VFe2Co (space group F-43m, no. 216) by phonons alone in PBEsol, with the spins held in order, at 300 K → ρph(300 K) 42.46 μΩ·cm, electron mean free path due to electron-phonon scattering at 300 K 2.4 nm
Nb3Ag (space group Cmmm, no. 65), spin-orbit: if heavy by r2SCAN with the coupling to phonons → γ (r2SCAN, with SOC correction if any) 8.97 mJ/(mol K²)
SrPbSe2 (space group I41/amd), carriers: both by DFT-HSE06 → smallest principal electron effective mass (HSE06) 0.19 m0, HSE06 electron effective mass along the heaviest direction 11.8 m0, density of states effective mass for electrons mde with the HSE06 hybrid functional 1.59 m0, assured HSE06 electron DOS effective mass 1.59 m0, electron complexity factor (HSE06) 13.7, assured electron complexity factor (HSE06) 13.7
Cu2Ti3O8 (space group C2/m, no. 12) by r2SCAN+U → net magnetization 0.0 μ_B/atom
Ag2CuTaSe4 (space group P-42m, no. 111) by Meep, on r2SCAN+rVV10 with the gap of HSE06 → wire-grid PER at 193 nm 32.6 dB, wire-grid polarizer transmittance at 193 nm 29 %
ordered AgBe3Ga0.5Al0.5O5 (space group Pm, no. 6) by DFT-HSE06 → calculated energy band gap 3.5 eV
BaSr3In5Ga3Ge15 (space group R3), (01-12) surface by DFT-r2SCAN (remark: perhaps lowered by a distortion) → γ_surf 0.7 J m-2
Mn2TiO6 (space group C2/m, no. 12) by HSE06, on the structure from r2SCAN, of the electrons alone, at long wavelengths → index of refraction (n) 2.578, n_max − n_min 0.566
PbMg2O4 (space group Pbam) by DFT-r2SCAN → calculated energy band gap 1.8 eV
TlGaAl2S5 (space group Pna21, no. 33), temperature: 300 by Boltzmann equation in PET-MAD, on a structure that the potential relaxed and DFT didn't → relative weight of the Wigner coherence term in κ_lat at 300 K (BTE with an ML interatomic potential) 50.00 %, relative weight of the four-phonon channel in the scattering of phonons that carry heat, from MLIP-based Boltzmann transport at 300 K 15.0 %, κ-weighted median phonon MFP (MLIP, BTE, 300 K) 1.3 nm, lattice thermal conductivity along the a axis at 300 K from the Boltzmann transport equation with a machine learning interatomic potential 0.35 W/m·K, lattice thermal conductivity κb at 300 K from BTE calculations with an ML potential 0.42 W/m·K, c-axis lattice thermal conductivity at 300 K from the Boltzmann transport equation with a machine-learned potential 0.62 W/m·K
ordered Ba0.5Sr0.5Zn2P2 (space group P-3m1, no. 164) by r2SCANh → net magnetization 0.0 μ_B/atom
LiBaSb (space group P63/mmc, no. 194) by DFT-HSE06 → density of states effective mass for electrons mde with the HSE06 hybrid functional 1.06 m0, electron complexity factor (HSE06) 4.7, smallest principal electron effective mass (HSE06) 0.30 m0, HSE06 electron effective mass along the heaviest direction 0.81 m0, minimum same-k energy spacing from the lowest conduction band to the next near the conduction band minimum in HSE06 0.38 eV, assured electron complexity factor (HSE06) 4.7
MnCd2In4Pb2 (space group P-1) by DFT-r2SCAN → modulus of rigidity 12 GPa, elastic modulus (E) 33 GPa
Bi4CoRh3Te4 (space group R3, no. 146), temperature: 300 by Boltzmann equation in r2SCAN+rVV10 → BTE-calculated mean phonon thermal conductivity κph at 300 K using the r²SCAN functional 9.80 W/m·K, minimum over directions of the lattice thermal conductivity κl at 300 K from r2SCAN Boltzmann transport 9.57 W/m·K, κph anisotropy ratio (max/min, 300 K, r2SCAN-BTE) 1.07, average phonon broadening relative to mode frequency at 300 K from the BTE with the r2SCAN functional 0.52 %, relative coherence contribution to the lattice thermal conductivity at 300 K (BTE, r2SCAN) 0.66 %
Mg2AsI6Br (space group P-1) by r2SCAN with independent particles and HSE06's gap, at long wavelengths → long-wavelength birefringence in the independent-particle approximation 0.150, index of refraction n(λ → ∞) at the independent-particle level 2.21
LiCaZn3Al4 (space group P4/mmm, no. 123), (111) slab by DFT-PBEsol → WF 3.7 eV
C2H6B2F2 (space group P-1, no. 2), (101) slab by r2SCAN+D4 → γ_surf 0.1 J m-2
BaCo(SO4)2 (space group C2/m) by HSE06, on the structure from r2SCAN+U, of the electrons alone, at long wavelengths → n_max − n_min 0.035, index of refraction (n) 1.616
Zn2MnS3 (space group Imm2), temperature: 300 by DFT-r2SCAN → fractional four-phonon contribution to the inverse lifetime of heat-carrying phonons at 300 K from Boltzmann transport theory at the r2SCAN level 21.5 %, MFP below which phonons contribute 50% of κ_lat at 300 K (r²SCAN, BTE) 282.8 nm, increase in κL from natural abundance to isotopically pure at 300 K in r2SCAN 6.1 %
Sc2BeC2 (space group I4/mmm) by DFT-r2SCAN → modulus of rigidity 64 GPa, elastic modulus (E) 164 GPa
Li2YCu2Te4 (space group P-3m1, no. 164), gap: HSE06, wavelength: 248, period: 100, width: 30, height: 150 by r2SCAN, with independent particles → n_film(248 nm) 2.81, k_film(248 nm) 2.07
Mo7Re4RuAl2 (space group P4/mmm, no. 123) by DFT-r2SCAN → D_calc 12.45 g cm⁻³, ΔE vs. competing phases 55 meV per atom, E_coh 6.07 eV atom⁻¹, Fermi-level density of states 0.59 per eV per atom
KSmO2 (space group P63/mmc, no. 194) by r2SCAN+rVV10 → D_calc 5.46 g cm⁻³, ΔE vs. competing phases 5 meV per atom; vs experiment: KSmO2 (α-NaFeO2 type, R-3m): density = 5.43 g/cm³ (powder, directly measured, not X-ray density)
SmMoO3 (space group Pnma, no. 62) by r2SCAN+U → bulk elastic modulus 187 GPa
tapiolite ferrous tantalate by r2SCAN+U → E_f -2.9 eV atom⁻¹
WSb2O6 (space group Aea2, no. 41), non-spin-polarized by DFT-r2SCAN → E_f -1.8 eV atom⁻¹
HfGaSb (space group P4/nmm, no. 129) by r2SCAN+rVV10 → D_calc 9.76 g cm⁻³, ΔE vs. competing phases 133 meV per atom, E_coh 4.58 eV atom⁻¹, Fermi-level density of states 0.69 per eV per atom
Zn3WO6 (space group Pa-3, no. 205), temperature: 300 by Boltzmann equation in PET-OMat, on a structure that the potential relaxed and DFT didn't → relative weight of the Wigner coherence term in κ_lat at 300 K (BTE with an ML interatomic potential) 25.50 %, relative weight of the four-phonon channel in the scattering of phonons that carry heat, from MLIP-based Boltzmann transport at 300 K 5.7 %, κ-weighted median phonon MFP (MLIP, BTE, 300 K) 43.9 nm, lattice thermal conductivity along the a axis at 300 K from the Boltzmann transport equation with a machine learning interatomic potential 2.26 W/m·K, lattice thermal conductivity κb at 300 K from BTE calculations with an ML potential 2.26 W/m·K, c-axis lattice thermal conductivity at 300 K from the Boltzmann transport equation with a machine-learned potential 2.26 W/m·K
Ag2ZnGeTe4 (space group I-42m, no. 121) by r2SCAN+rVV10 → E_f -0.2 eV atom⁻¹
ordered Cd0.5Zn0.5SiP2 (space group I-4, no. 82), temperature: 300 by Boltzmann equation in PET-MAD, on a structure that the potential relaxed and DFT didn't → average lattice thermal conductivity at 300 K from the Boltzmann transport equation with a machine-learned potential 12.81 W/m·K, phonon thermal conductivity in the direction of highest conductivity at 300 K from Boltzmann transport calculations with an ML potential 13.18 W/m·K, lowest directional lattice thermal conductivity at 300 K from the Boltzmann transport equation with a machine-learning interatomic potential 12.07 W/m·K, lattice thermal conductivity anisotropy ratio κ_max/κ_min at 300 K (BTE, machine-learned potential) 1.09, average lattice thermal conductivity without isotope scattering at 300 K from the Boltzmann transport equation with a machine-learned interatomic potential 13.32 W/m·K, average phonon linewidth-to-frequency ratio at 300 K from the Boltzmann transport equation with a machine-learned interatomic potential 0.80 %
Cs2LiNi3RhTe6 (space group R-3m, no. 166) by r2SCAN+rVV10 → net magnetization 0.0 μ_B/atom
AgGeSbS3 (space group P21/c), (001) surface by DFT-r2SCAN → γ_surf 0.2 J m-2